Computed values

m-ZrO2, Zr-site Re, net magnetization 1 μB (q = -2), 0 μB (q = -3); DD-r2SCAN (remark: one charge is never the lowest (negative U); the spin is unsure); E(2-/3-) - E_VBM: 5.26 eV; E_CBM - E(2-/3-): 0.75 eV
zinc-blende GaP [F-43m], Na on Ga's site; HSE06; E(-/2-) - E_VBM: 0.83 eV; E_CBM - E(-/2-): 1.43 eV
monoclinic HfO2 [P21/c], S on O's site, on the O site with 3 Hf neighbours at a mean 2.08 Å, net spin 0 μB at charge +6 and 1 μB at charge +5, in a metastable form at charge +5; HSE06 (remark: it has rearranged away from the named sites; the same atoms are lower as another defect; one charge is never the lowest (negative U); an unsure charge correction); E(6+/5+) - E_VBM: 2.86 eV; E_CBM - E(6+/5+): 2.86 eV
4H-SiC [P63mc], O on C's site next to P on Si's site, in its lowest form at each charge; r²SCAN (remark: not checked against measurements); E(2+/+) - E_VBM: 0.59 eV; pressure coefficient of the energy separation from the VBM up to the (+2/+1) level: 5 meV/GPa; pressure dependence of the (+2/+1) level depth below EC, d(EC − ET)/dP: -3 meV/GPa
β-Si3N4 [#176], Ti at an interstitial site, overall spin moment 2 μB when the defect charge is 0, 1 μB when it is -1, metastable arrangement when it is 0; HISS (remark: one charge is never the lowest (negative U); this method missed its lab check); E(0/-) - E_VBM: 4.41 eV; E_CBM - E(0/-): 2.21 eV
sulfur occupying one tungsten site in a single layer of 2H-WS2 in vacuum with both in-plane lattice constants reduced by 2%; HSE06 (remark: such values missed their lab check); E(+/0) - E_VBM: 0.24 eV; E_CBM - E(+/0): 2.31 eV; (+1/0) transition level referenced to vacuum: -5.79 eV; E(0/-) - E_VBM: 1.54 eV; E_CBM - E(0/-): 1.01 eV; (0/-1) transition level referenced to vacuum: -4.50 eV
trigonal Te [#152], Ti at an interstitial site; DD-RSH-CAM (remark: an unsure finite-size correction; a lower state may be missing; spin-orbit coupling matters here, and is left out; less sure for a partly filled d or f shell; this method missed its lab check); E(2+/+) - E_VBM: 0.31 eV; E_CBM - E(2+/+): 0.13 eV
Pt on Mo's site beside an adatom of H in free-standing monolayer 2H-MoS2; r2SCAN+rVV10+SOC (remark: such values missed their lab check); E(0/-) - E_VBM: 1.30 eV; E_CBM - E(0/-): 0.42 eV; (0/-1) transition level referenced to vacuum: -4.82 eV